{"compound": "monoclinic Co2Pd3Ni3", "space_group": "Cm, #8", "system": "neutral Pd vacancy (next to 2 Co, 6 Ni and 4 Pd), cell size N_atoms = 24", "method": "PBEsol", "density of states within about 0.4 eV of the Fermi energy [states/eV per atom]": 1.264, "spin polarization near E_F [%]": -63.11, "total magnetic moment per cell [μ_B]": 19.55, "largest local spin magnetic moment μ_spin [μ_B]": 1.909}
{"compound": "tetragonal Ag2In2Sn", "space_group": "P4/mbm, #127", "method": "r²SCAN", "remark": "doubtful", "density of states within about 0.2 eV of the Fermi energy [states/eV per atom]": 0.427}
{"compound": "CoAsTe", "space_group": "P213", "system": "(001) surface, 5.9 Å film", "method": "GW (G₀W₀@r2SCAN)", "remark": "doubtful", "computed smallest valence-to-conduction band gap at the same k-point [eV]": 0.936}
{"compound": "tetragonal Sr4IrAu", "space_group": "P4/mmm, #123", "method": "PBEsol", "lowest zone-center optical phonon frequency (negative if imaginary) [1/cm]": 38.49}
{"compound": "monoclinic Ag5Cu3", "space_group": "C2/m, #12", "method": "PBEsol", "remark": "doubtful", "density of states within about 0.4 eV of the Fermi energy [states/eV per atom]": 0.267}
{"compound": "SrLaAuSTe2", "space_group": "Cmcm", "system": "(010) surface, 14.4 Å film", "method": "HISS+SOC", "remark": "doubtful: it includes the strain energy of another functional's geometry", "γ_surf [J/m²]": 0.55}
{"compound": "orthorhombic Ir6NiGa5", "space_group": "Immm, #71", "method": "PET-OMat-S (machine-learned potential)", "lowest zone-center optical phonon frequency (negative if imaginary) [1/cm]": 71.91}
{"compound": "tetragonal TiRhPdGa", "space_group": "I-4m2, #119", "method": "r2SCAN+SOC", "remark": "doubtful: the average over energy may be far from the value at the Fermi level itself, and can even change the other way", "density of states within about 0.4 eV of the Fermi energy [states/eV per atom]": 0.502}
{"compound": "monoclinic Al3GaSn4Te4", "space_group": "Pm, #6", "method": "rVV10", "modulus of rigidity (Hill average) [GPa]": 13.27, "Young's modulus E in the Hill approximation [GPa]": 34.27, "ω_max(Γ) of the simulation cell [1/cm]": 322.1, "energy of mixing ΔE_mix (reference states: GaSnTe and AlSnTe, both in space group R-3m) [meV per atom]": -2.121, "Poisson's ratio ν_H in the Hill approximation": 0.292}
{"compound": "tetragonal YRh4Ge2", "space_group": "P42/mnm, #136", "method": "HSE06", "computed energy band gap [eV]": 0.00}
{"compound": "monoclinic LiCrGe2O6", "space_group": "C2/c, #15", "method": "PBEsol+U", "net magnetic moment μ [μ_B/atom]": 0.30}
{"compound": "Mg3Se2Te", "space_group": "Cc", "system": "(010) surface, 13.0 Å film", "method": "r2SCAN+rVV10", "ionization energy [eV]": 6.35}